{"formula": "(010) monoclinic In2GaAlAs4 surface", "sg": "No. 8", "case": "8.3 Å thick layer", "xc": "DFT (PBE)", "remark": "doubtful: it includes the strain energy of another functional's geometry", "surface energy σ [J m-2]": 0.5}
{"formula": "(100) tetragonal In4GaPAs4 surface", "sg": "No. 119", "case": "4.2 Å thick layer", "xc": "AM05", "surface energy σ [J m-2]": 0.4}
{"formula": "(110) tetragonal HfWTe8 surface", "sg": "No. 89", "case": "14.0 Å thick layer", "xc": "DFT (PBE)", "surface energy σ [J m-2]": 0.1}
{"formula": "(001) orthorhombic NiSi surface", "sg": "No. 59", "case": "9.4 Å thick layer", "xc": "DFT (PBEsol)", "surface energy σ [J m-2]": 2.1}